Computed values

Within r²SCAN+rVV10, tetragonal TiSb2 (titanium diantimonide) in I4/mcm, No. 140 is found to have a density of 7.53 g/cm³, an energy above competing phases of -50 meV/atom, a cohesive energy of 3.95 eV/atom and a states at Fermi level of 0.18 per eV per atom.